Compound; Space group; System; Theory; Surface energy σ [J m⁻²]
MgHg₂Se₃ (magnesium mercury selenide); Cmc2₁; (110) surface; r²SCAN+rVV10; 0.3